Computed values

Formula  Case  Functional  Remark  Result
freestanding (011)-oriented antipolar Pbca Hf0.5Zr0.5O2 thin film with a thickness of 8 cation layers  indexed on a 10.0 × 5.2 × 5.1 Å cell, Hf and Zr in alternate planes, bare  r2SCAN+rVV10  not checked against measurements; the k-mesh can miss a band edge  E_vac − E_VBM at the surface with the higher E_vac 6.65 eV; ionization energy (IE) on the side with the lower vacuum energy 6.60 eV; E_vac − E_CBM at the surface with the higher vacuum level 2.40 eV; electron affinity (E_vac − EC), lower-E_vac surface 2.34 eV; theoretical E_gap (counting any surface states) 4.25 eV
freestanding (001)-oriented antipolar Pbca HfO2 thin film with a thickness of 5 cation layers  indexed on a 10.0 × 5.2 × 5.0 Å cell, bare  one-shot HSE06 on r2SCAN+rVV10 orbitals and geometries  this method missed its lab check; the k-mesh can miss a band edge  IE from the bulk valence band edge (two-face mean) 8.61 eV
freestanding ZrO2 membrane with (010) faces and 6 cation layers, derived from the monoclinic P21/c polymorph  at +3% biaxial strain, bare  r2SCAN+rVV10  not checked against measurements; the k-mesh can miss a band edge  average ionization potential of the two surfaces 7.82 eV; mean electron affinity of the two faces 3.91 eV; theoretical E_gap (counting any surface states) 3.91 eV